AsAuCa (I4_1md) | r2SCAN+D3(BJ) (remark: doubtful: it includes the strain energy of another functional's geometry) | energy relative to the P-6m2 structure 43.23 meV/atom